DFT results

BiNi2O4 (Fd-3m, No. 227), (3 3 1) surface plane by r2SCAN => surface energy σ 0.75 J m⁻²
Na2LiTaNb2O6 (R3m), (0001) surface by r2SCAN => surface energy σ 1.02 J m⁻²
AlTi3V2N3 (P4/mmm, No. 123), (1 1 2) surface plane by r2SCAN => surface energy σ 2.00 J m⁻²
Cs2CdGeTe4 (Fddd, No. 70), (0 1 3) surface plane by r2SCAN+rVV10 => surface energy σ 0.18 J m⁻²
Ag2MgGeS4 (I-42m, No. 121), (0 0 1) surface plane by r2SCAN (remark: may be polar) => surface energy σ 1.17 J m⁻²
Zn4TeS3 (I-42m, No. 121), (1 1 0) surface plane by r2SCAN+rVV10 => surface energy σ 0.57 J m⁻²
WRe8Ir (Amm2, No. 38), (0 5 1) surface plane by r2SCAN => surface energy σ 3.05 J m⁻²
CsPt2S3 (R-3m, No. 166), (0001) surface plane by r2SCAN+rVV10 => surface energy σ 0.24 J m⁻²
AgPb2IO6 (Pa-3), (100) surface by r2SCAN+U (remark: perhaps lowered by a distortion) => surface energy σ 0.49 J m⁻²
PdCdAs (I4/mmm), (116) surface by r2SCAN => surface energy σ 0.78 J m⁻²
Cu3TeS2 (Imm2, No. 44), (1 2 1) surface plane by r2SCAN => surface energy σ 0.48 J m⁻²
cadmium tin phosphide chalcopyrite, (0 0 1) surface plane by r2SCAN => surface energy σ 0.72 J m⁻²